With r2SCAN, we obtain for the (110) surface of NiRh3 in Pm-3m a surface energy per unit area of 2.43 J m-2.
Calculations on the (101) face of Li$_7$Ag$_{32}$AuF$_{40}$ in P2, #3 with r2SCAN yield a surface energy per unit area of 0.47 J m-2.
With r2SCAN, we obtain for the (001) surface of Pd3Cu21Ag2Au10 in P4/mmm a surface energy per unit area of 1.00 J m-2.
With r2SCAN, we obtain for the (11$\bar{2}$8) face of ZrNbC$_2$ in P6$_3$/mmc, #194 a surface energy per unit area of 2.43 J m-2.